Calculated properties

LDA gives Sr2CuIn3 (#8) (on the lattice of Sr2AuIn3) a computed bandgap of 0.00 eV. PBEsol predicts that LiAlSnPbO6 (#146) has a static k value of 13.9. r2SCAN gives RbK4CuSb2 (R-3m) (remark: without LO-TO splitting) a highest phonon wavenumber at q = 0 (without LO–TO splitting) of 243 cm^-1. TPSSh gives Pt2AgS3 (#164) a mean atomic volume of 18.7 Å³ per atom.